Simulation summary

Sc2CSb (P63/mmc), (10-12) face
functional: r²SCAN
surface formation energy: 1.2 J/m²

Ni3CdN (Pm-3m), (310) surface, no spin
functional: r²SCAN
surface formation energy: 1.6 J/m²

L12 MnPd3, (100) face
functional: r²SCAN
surface formation energy: 1.7 J/m²

silicon tetrafluoride (SiF4) (I-43m), (321) face
functional: r2SCAN+rVV10
surface formation energy: 0.1 J/m²

Hf3Sn (I4/mmm), (114) surface
functional: r2SCAN+rVV10
surface formation energy: 2.1 J/m²

Ni3InGa2 (P6/mmm), (0001) face, ISPIN = 1
functional: r²SCAN
surface formation energy: 1.5 J/m²

Sc5Te8 (C2/m), (20-1) face
functional: r2SCAN+rVV10
surface formation energy: 0.6 J/m²

Mg2TiIr3 (P-3m1), (0001) face
functional: r²SCAN
surface formation energy: 2.2 J/m²

LaNi2SbO6 (P-1), (11-1) face
functional: r2SCAN+U+rVV10
surface formation energy: 1.4 J/m²

ZrGe (P213), (100) surface
functional: r²SCAN
surface formation energy: 0.6 J/m²

Pd2BiSe (P-6m2), (0001) surface
functional: r2SCAN+rVV10
surface formation energy: 0.8 J/m²

Al12Si (Im-3), (110) surface
functional: r²SCAN
surface formation energy: 0.8 J/m²